DFT results

CO2 adsorbed on Ir(211) precovered with 9.1 CO per nm², 1.09 nm² cell | optB88-vdW//rev-vdW-DF2 (remark: the same calculation in rev-vdW-DF2 missed its lab check on clean surfaces) | adsorption energy (negative if bound): -0.29 eV
single Al adatom on Ag(111) with both in-plane lattice constants reduced by 3% | r²SCAN+rVV10 (remark: this method missed its lab check on metal adatoms) | adsorption energy from the free atom (negative if bound): -2.569 eV